Crystal & Symmetry & Method & Bulk modulus [GPa] \\
\hline
TiSi$_2$C$_3$ & P3m1, #156 & PBEsol & 200 \\